Simulation summary

Formula & Space group & Method & Result \\
\hline
La8In3Ga & Cmc21 & DFT-r2SCAN & V$_{zz}$(Ga) 3.81 ×10²¹ V/m²; quadrupole asymmetry parameter for gallium 0.47; unsigned quadrupole coupling constant (QCC) of Ga 15.8 MHz; highest zero-field quadrupole resonance frequency of the Ga nuclei 8.17 MHz \\
Mn(SeO4)2 & C2/m & r2SCAN+rVV10 & V$_{zz}$(Mn) -1.60 ×10²¹ V/m²; quadrupole asymmetry parameter for manganese 0.19; unsigned quadrupole coupling constant (QCC) of Mn 12.8 MHz; highest zero-field quadrupole resonance frequency of the Mn nuclei 3.81 MHz; V$_{zz}$(Se) -10.6 ×10²¹ V/m²; quadrupole asymmetry parameter for selenium 0.08 \\
FePd$_{2}$ intermetallic & I4/mmm, No. 139 & DFT-r2SCAN & V$_{zz}$(Fe) 0.94 ×10²¹ V/m²; quadrupole asymmetry parameter for iron 0.00; V$_{zz}$(Pd) -0.24 ×10²¹ V/m²; quadrupole asymmetry parameter for palladium 0.00; unsigned quadrupole coupling constant (QCC) of Pd 3.76 MHz; highest zero-field quadrupole resonance frequency of the Pd nuclei 1.13 MHz \\
K2Rh2NpSe6 & C2/m & r2SCAN+rVV10 & V$_{zz}$(K) -2.87 ×10²¹ V/m²; quadrupole asymmetry parameter for potassium 0.29; unsigned quadrupole coupling constant (QCC) of K 4.19 MHz; highest zero-field quadrupole resonance frequency of the K nuclei 2.12 MHz; V$_{zz}$(Rh) -0.34 ×10²¹ V/m²; quadrupole asymmetry parameter for rhodium 0.38 \\
CuZn2 & Cmcm & DFT-r2SCAN & V$_{zz}$(Cu) 0.59 ×10²¹ V/m²; quadrupole asymmetry parameter for copper 1; unsigned quadrupole coupling constant (QCC) of Cu 3.16 MHz; highest zero-field quadrupole resonance frequency of the Cu nuclei 1.82 MHz \\
barium strontium calcium fluoride BaSr$_{2}$Ca$_{2}$F$_{10}$ & I4/mmm, No. 139 & DFT-r2SCAN & V$_{zz}$(Ba) -14.1 ×10²¹ V/m²; quadrupole asymmetry parameter for barium 0.00; unsigned quadrupole coupling constant (QCC) of Ba 80.3 MHz; highest zero-field quadrupole resonance frequency of the Ba nuclei 40.1 MHz; V$_{zz}$(Sr) -1.07 ×10²¹ V/m²; quadrupole asymmetry parameter for strontium 0.00 \\
CaCu$_{5}$In intermetallic & I$\bar{4}$m2, No. 119 & DFT-r2SCAN & V$_{zz}$(Ca) -1.31 ×10²¹ V/m²; quadrupole asymmetry parameter for calcium 0.00; unsigned quadrupole coupling constant (QCC) of Ca 1.30 MHz; highest zero-field quadrupole resonance frequency of the Ca nuclei 0.278 MHz; V$_{zz}$(In) -3.14 ×10²¹ V/m²; quadrupole asymmetry parameter for indium 0.00 \\
BaAgGaF6 & P312 & DFT-r2SCAN & V$_{zz}$(Ag) 6.04 ×10²¹ V/m²; quadrupole asymmetry parameter for silver 0.00; V$_{zz}$(Ba) -1.03 ×10²¹ V/m²; quadrupole asymmetry parameter for barium 0.00; unsigned quadrupole coupling constant (QCC) of Ba 5.88 MHz; highest zero-field quadrupole resonance frequency of the Ba nuclei 2.94 MHz \\
PaCsOSe$_{2}$ & P2$_{1}$/m, No. 11 & r2SCAN+rVV10 & V$_{zz}$(Cs) -4.39 ×10²¹ V/m²; quadrupole asymmetry parameter for cesium 0.85; unsigned quadrupole coupling constant (QCC) of Cs 0.364 MHz; highest zero-field quadrupole resonance frequency of the Cs nuclei 0.072 MHz; V$_{zz}$(Pa) 11.8 ×10²¹ V/m²; quadrupole asymmetry parameter for protactinium 0.84 \\
C$_{9}$H$_{8}$BrIOSe & P2$_{1}$, No. 4 & r2SCAN+rVV10 & V$_{zz}$(O) 15.3 ×10²¹ V/m²; quadrupole asymmetry parameter for oxygen 0.91; unsigned quadrupole coupling constant (QCC) of O 9.49 MHz; highest zero-field quadrupole resonance frequency of the O nuclei 2.55 MHz; V$_{zz}$(Se) -52.6 ×10²¹ V/m²; quadrupole asymmetry parameter for selenium 0.61 \\
W2MnFe3 & R-3m & DFT-r2SCAN & V$_{zz}$(Fe) -2.99 ×10²¹ V/m²; quadrupole asymmetry parameter for iron 0.36 \\
Ag$_{3}$BO$_{3}$ & R32, No. 155 & DFT-r2SCAN & V$_{zz}$(Ag) -14.4 ×10²¹ V/m²; quadrupole asymmetry parameter for silver 0.23; V$_{zz}$(B) 2.63 ×10²¹ V/m²; quadrupole asymmetry parameter for boron 0.00; unsigned quadrupole coupling constant (QCC) of B 2.58 MHz; highest zero-field quadrupole resonance frequency of the B nuclei 1.29 MHz \\